Computed values

Ag2SnGeBr6 [R3], -4.5% uniaxial strain along [0001] | DFT-HSE06 | lattice parameter a: 7.560 Å | unit-cell parameter c: 19.88 Å | volumetric mass density: 4.489 g/cm^3 | mean nearest-neighbor separation: 2.675 Å | shortest Br nearest-neighbour distance: 2.560 Å | distance from Br to its farthest first-shell neighbor: 3.400 Å